Calculated properties

According to r²SCAN, Sc4C2SbTe [P-6m2] has an absorption of a small sphere in water (400 to 700 nm) of 20 μm²/μm³ and an absorption of a small sphere in water (700 to 1350 nm) of 7.4 μm²/μm³.

According to r2SCAN+U, the strontium manganese tantalum oxide Sr2MnTaO6 [I4/mmm] has a Curie Weiss temperature of -57 K.

According to r2SCAN + SOC, ordered Ba0.75Ca0.25O [Amm2] has a valence spin splitting of 0.00 meV and a conduction spin splitting of 0.00 meV.

At the HSE level, C14H20MnN2O14 [P-1] shows a calculated least direct gap of 2.52 eV.